* beta-B3Si, Br dopant on a B site (Br_B) (site 4 of 4), 1-in-48 replacement: optPBE-vdW (remark: doubtful: it includes the strain energy of another functional's geometry) substitution energy 6.66 eV
* LaNi2GeN [Cmcm], (100) surface, 3.7 Å film: PBEsol+DMFT computed band gap 0.00 eV
* RhSn2 [I4/mcm, no. 140], Ga dopant on a Sn site (Ga_Sn), 1-in-16 replacement: r2SCAN+rVV10+SOC density of states within about 0.4 eV of the Fermi level 0.362 states/eV per atom
* Ti3In [Fm-3m], (110) surface, 6.9 Å film: r2SCAN (remark: doubtful: the cell's symmetry or starting geometry may have kept it from a lower structure) surface energy 1.63 J/m²
* antifluorite magnesium germanide [Fm-3m, no. 225], Hf dopant on a Mg site (Hf_Mg), 1-in-16 replacement: r2SCAN (remark: doubtful: the moment doesn't fit the electron count, so bands are partly filled on this k-mesh) net spin moment of the cell 1.63 μB, largest spin moment on one atom 0.457 μB
* Co3Ni3Pd [R3, no. 146], Cd dopant on a Pd site (Cd_Pd), 1-in-4 replacement: PBEsol density of states within about 0.4 eV of the Fermi level 1.118 states/eV per atom, spin polarisation near the Fermi level -62.70 %, net spin moment of the cell 28.08 μB, largest spin moment on one atom 1.760 μB
* Ag3SiTe4 [Pmn21]: PET-OMAD-S (machine-learned potential) bulk modulus 47 GPa
* La4P2SbSe [P2/m, no. 10], As dopant on a P site (As_P) (site 1 of 2), 1-in-8 replacement: MS-PBEl density of states within about 0.4 eV of the Fermi level 0.304 states/eV per atom
* 2H-molybdenum diselenide [P6_3/mmc, no. 194], Ge dopant on a Mo site (Ge_Mo), 1-in-8 replacement: MACE-MPA-0+D3(BJ) (machine-learned potential) substitution energy 3.71 eV
* ordered CdSe0.6Te0.4 [I-4m2, no. 119], neutral missing Cd atom (v_Cd) (site 1 of 3), 30-atom host supercell, chemical potentials taken from the elemental phases: BEEF-vdW (remark: doubtful: it includes the strain energy of another functional's geometry) formation energy 1.94 eV
* Mo3S5Se [P3m1, no. 156]: r2SCAN+rVV10 lattice constant a 3.196 Å, lattice constant c 18.75 Å
* Ir6Nb7 [R-3m, no. 166], neutral missing Nb atom (v_Nb) (8-fold site), cell size N_atoms = 52: r2SCAN density of states within about 0.4 eV of the Fermi level 0.793 states/eV per atom
* CsNbTe4Tl2(001) [I-42m, no. 121], 4.5 Å thick layer: LDA electron affinity 3.62 eV
* As3Ga4InP2 [I-4m2, no. 119], Pb dopant on a Ga site (Pb_Ga) (next to 4 As), 1-in-20 replacement: r2SCAN computed widest gap near the Fermi level 0.800 eV, computed gap between filled and empty levels 0.000 eV
* AsIn3PSb [P-4m2, no. 115], neutral P self-interstitial (P_i), 24-atom host supercell, chemical potentials taken from the elemental phases: r2SCAN+rVV10 formation energy 2.21 eV
* S5SeSr6 [C2/m, no. 12]: PET-OMat-S (machine-learned potential) volume 28.4 Å³ per atom